the gas-phase ion-pair formation e⁻ + Al(NCO)2 → Al(NCO)⁺ + NCO⁻ + e⁻ by ωB97M-V//ωB97X-D3(BJ) (remark: not checked against measurements) → thermochemical threshold at 0 K 8.73 eV
gas-phase ion-pair dissociation e⁻ + SOCl2 → SCl2⁺ + O⁻ + e⁻ by r2SCAN-D4//ωB97X-D3(BJ) (remark: not checked against measurements) → thermochemical threshold at 0 K 12.38 eV
the gas-phase dissociative electron attachment e⁻ + Nb(O)H → NbO + H⁻ by B2GP-PLYP-D3(BJ)//ωB97X-D3(BJ) (remark: not checked against measurements) → thermochemical threshold at 0 K 2.15 eV
dissociation of an isolated SeOBr2 molecule into SeBr2 and O⁻ upon capture of a free electron by PBE0-D3(BJ)//ωB97X-D3(BJ) (remark: not checked against measurements) → thermochemical threshold at 0 K 2.16 eV
process TeOF4(g) + e⁻ → TeF4(g) + O⁺(g) + 2e⁻ by B2GP-PLYP-D3(BJ)//ωB97X-D3(BJ) (remark: not checked against measurements) → thermochemical threshold at 0 K 15.33 eV
e + SiH3(C2H3) → SiH3⁻ + C2H3 (dissociative attachment, gas phase) by ωB97M-V//ωB97X-D3(BJ) (remark: not checked against measurements) → thermochemical threshold at 0 K 2.68 eV
the gas-phase dissociative ionization e⁻ + Mo(CO)2(NH3) → Mo(CO)2 + NH3⁺ + 2 e⁻ by B2GP-PLYP-D3(BJ)//ωB97X-D3(BJ) (remark: not checked against measurements; a ground state's spin is unsure) → thermochemical threshold at 0 K 11.50 eV
gas-phase ion-pair formation e⁻ + Sn(SMe)4 → Sn(SMe)3⁺ + SMe⁻ + e⁻ by r2SCAN-D4//ωB97X-D3(BJ) (remark: not checked against measurements) → thermochemical threshold at 0 K 7.47 eV
gas-phase dissociative ionization e⁻ + Ta(O)Me → TaO + CH3⁺ + 2 e⁻ by PBE0-D3(BJ)//ωB97X-D3(BJ) (remark: not checked against measurements) → thermochemical threshold at 0 K 12.75 eV
gas-phase dissociative ionization e⁻ + In(iPr)3 → In(iPr)2 + iPr⁺ + 2 e⁻ by B2GP-PLYP-D3(BJ)//ωB97X-D3(BJ) (remark: not checked against measurements) → thermochemical threshold at 0 K 9.52 eV
gas-phase dissociative ionization e⁻ + MeNO2 → NO2 + CH3⁺ + 2 e⁻, parent molecule: nitromethane by B2GP-PLYP-D3(BJ)//ωB97X-D3(BJ) (remark: this method's mean absolute error is over its lab check's limit) → thermochemical threshold at 0 K 12.20 eV
gas-phase dissociative ionization e⁻ + MoO(acac) → Mo(acac)⁺ + O + 2 e⁻, acac: acetylacetonato by ωB97M-V//ωB97X-D3(BJ) (remark: not checked against measurements; a ground state's spin is unsure) → thermochemical threshold at 0 K 12.44 eV
gas-phase dissociative attachment (e + RhCl2(NH2) → NH2 + RhCl2⁻) by r2SCAN-D4//ωB97X-D3(BJ) (remark: not checked against measurements; a ground state's spin is unsure) → thermochemical threshold at 0 K -0.87 eV
dissociation of an isolated SiFClBrI molecule into SiFClBr and I⁻ upon capture of a free electron by ωB97M-V//ωB97X-D3(BJ) (remark: not checked against measurements) → thermochemical threshold at 0 K 0.21 eV
gas-phase ion-pair formation e⁻ + In(NMe2)2 → In(NMe2)⁺ + NMe2⁻ + e⁻ by ωB97M-V//ωB97X-D3(BJ) (remark: not checked against measurements) → thermochemical threshold at 0 K 6.97 eV
Cl-loss channel forming SbBr2⁻ in DEA to gaseous SbClBr2 by PBE0-D3(BJ)//ωB97X-D3(BJ) (remark: not checked against measurements; a ground state's spin is unsure) → thermochemical threshold at 0 K 1.31 eV